Calculated properties

DFT-PBEsol gives Cd4LaLi in Pmma an E_form of -0.25 eV atom⁻¹.
SevenNet-0 (machine-learned potential) gives Ti₅Fe₄Ga in No. 123 an E_form of -0.47 eV atom⁻¹.
PET-OMat-S (machine-learned potential) predicts that BeAg₂SiSe₄ in No. 82 has an E_form of -0.40 eV atom⁻¹.
MACE-MPA-0 (machine-learned potential) gives Mg2Y2Ag3Au in I4mm an E_form of -0.40 eV atom⁻¹.
WC gives MgAg2SnTe4 in I-42m (remark: doubtful: it includes the strain energy of another functional's geometry) an E_form of -0.25 eV atom⁻¹.
DFT (r2SCAN) gives LaSnSbO₆ in No. 162 an E_form of -2.37 eV atom⁻¹.
DFT (r2SCAN) predicts that Hf4P5 in I4/m has an E_form of -1.23 eV atom⁻¹.
MACE-MPA-0 (machine-learned potential) gives MnNiSe₃ in No. 148 (remark: not the ground state) an E_form of -0.38 eV atom⁻¹.
optPBE-vdW predicts that LiScF4 in I41/a (remark: doubtful: it includes the strain energy of another functional's geometry) has an E_form of -3.80 eV atom⁻¹.
MACE-MPA-0 (machine-learned potential) predicts that BaPdZn2 in R3m has an E_form of -0.44 eV atom⁻¹.
PBEsol+D3(BJ) gives Ga₃AlP₃Sb in No. 160 (remark: doubtful: it includes the strain energy of another functional's geometry) an E_form of -0.26 eV atom⁻¹.
DFT (r2SCAN) predicts that NaCu3Hg2Ge2S8 in C2 has an E_form of -0.46 eV atom⁻¹.
MACE-MPA-0 (machine-learned potential) predicts that Mg₅In₆Ga in No. 71 has an E_form of -0.07 eV atom⁻¹.
DFT (r2SCAN) predicts that Sc₃RhGaAl₂SnGe in No. 6 has an E_form of -0.83 eV atom⁻¹.
PBEsol+D3(BJ) gives Mg₃Zn₂Sn in No. 123 (remark: doubtful: it includes the strain energy of another functional's geometry) an E_form of -0.10 eV atom⁻¹.
DFT (r2SCAN) gives Pb8Cd2SeS5Te4 in Cm an E_form of -0.58 eV atom⁻¹.
hybrid DFT (HSE06) gives FeCo₃ in No. 166 (remark: doubtful: it includes the strain energy of another functional's geometry) an E_form of -0.07 eV atom⁻¹.
hybrid DFT (HSE06) predicts that Y₃Sc₂ in No. 15 (remark: doubtful: it includes the strain energy of another functional's geometry) has an E_form of 0.03 eV atom⁻¹.
hybrid DFT (HSE06) gives RhPt₂Cu₄Ni in No. 139 (remark: doubtful: it includes the strain energy of another functional's geometry) an E_form of -0.01 eV atom⁻¹.
hybrid DFT (HSE06) predicts that V₃Ga₂N in No. 213 has an E_form of -0.69 eV atom⁻¹.
DFT (r2SCAN) predicts that YbPd₄Pt in No. 65 (remark: doubtful: two programs disagree under PBEsol) has an E_form of -0.54 eV atom⁻¹.
DFT (r2SCAN) gives ScCr₂Te₄ in No. 12 (remark: doubtful: it includes the strain energy of another functional's geometry) an E_form of -0.76 eV atom⁻¹.
DFT-PBEsol gives Ni₅Ge in No. 12 an E_form of -0.19 eV atom⁻¹.
MS-B86bl gives VPd2Zn in P4/mmm (remark: doubtful: it includes the strain energy of another functional's geometry) an E_form of -0.42 eV atom⁻¹.
DFT (LDA) predicts that SnGeSeTe in Cc (remark: doubtful: it includes the strain energy of another functional's geometry) has an E_form of -0.26 eV atom⁻¹.
DFT (LDA) predicts that Zr3As2 in Pnma (remark: doubtful: it includes the strain energy of another functional's geometry) has an E_form of -1.16 eV atom⁻¹.
DFT (r2SCAN) gives FeCo2Ni2 in R3m an E_form of 0.01 eV atom⁻¹.
vdW-DF-cx predicts that HfZr3C2 in P-3m1 (remark: doubtful: it includes the strain energy of another functional's geometry) has an E_form of -0.68 eV atom⁻¹.
DFT (LDA) gives Zr₃V₃C in No. 227 (remark: doubtful: it includes the strain energy of another functional's geometry) an E_form of -0.20 eV atom⁻¹.
DFT (r2SCAN) predicts that Mo₂WPt₆CuNi₂ in No. 65 has an E_form of -0.23 eV atom⁻¹.
PET-OMAD-S (machine-learned potential) predicts that Rh₅Cu₂ in No. 71 has an E_form of 0.05 eV atom⁻¹.
SevenNet-0 (machine-learned potential) gives Zr₄H₃F in No. 121 an E_form of -0.74 eV atom⁻¹.